DFT results

crystal, system, method, remark, layer-resolved density of states at E_F for cation layer 1 [per eV per cation], layer-resolved density of states at E_F for cation layer 2 [per eV per cation], layer-resolved density of states at E_F for cation layer 3 [per eV per cation], layer-resolved density of states at E_F for cation layer 4 [per eV per cation], layer-resolved density of states at E_F for cation layer 5 [per eV per cation], layer-resolved density of states at E_F for cation layer 6 [per eV per cation]
a shorted capacitor of polar (Pca21) Hf0.5Zr0.5O2 (001) between Mo(110) electrodes, "8 cation planes thick, ordered alloy, bcc Mo strained to fit the film, abrupt single-domain model, polarization counted from cubic fluorite, with Zn in place of all the outermost cations and 1 O removed for each outermost cation at its top interface, polarized away from the top interface, planes counted from the interface that the polarization points away from", r²SCAN+rVV10, not checked against measurements, 0.069, 0.0093, 0.00079, 5.8e-05, 4.8e-05, 0.00059
short-circuited TiN(111)/Al0.67Sc0.33N(0001)/TiN(111) capacitor with a wurtzite film and Ti-terminated electrodes, "8 cation planes thick, ordered alloy with zigzag chains of the rarer cation, rock-salt TiN strained to fit the film, abrupt single-domain model, with W in place of the metal of the electrode's first plane at its top interface, polarized toward the top interface, planes counted from the interface that the polarization points away from", r²SCAN+rVV10, not checked against measurements; the electrode is strained by up to 5.6%; an electrode reconstructed, 0.092, 0.010, 0.0014, 0.00018, 0.00026, 0.0011
a shorted capacitor of polar (Pca21) Hf0.5Zr0.5O2 (001) between Si-ended CoSi2(001) electrodes, "8 cation planes thick, ordered alloy, fluorite-type CoSi2 strained to fit the film, abrupt single-domain model, polarization counted from cubic fluorite, with 1/2 N added for each outermost cation at its top interface, polarized toward the top interface, planes counted from the interface that the polarization points away from", r²SCAN+rVV10, not checked against measurements; the electrode is strained by up to 5.1%, 0.057, 0.0068, 0.00027, 2e-05, 1.5e-05, 0.00015
short-circuited MoSi2(001)/HfO2(001)/MoSi2(001) capacitor with a ferroelectric Pca2_1 film and Si-terminated electrodes, "8 cation planes thick, tetragonal MoSi2 strained to fit the film, abrupt single-domain model, polarization counted from cubic fluorite, polarized from bottom to top, with one O moved from the film's outermost layer into the electrode at the bottom interface, one per 52 Å², neutral cell, planes counted from the interface that the polarization points away from", r²SCAN+rVV10, not checked against measurements, 0.036, 0.0011, 7.5e-05, 8e-06, 3.6e-05, 0.00039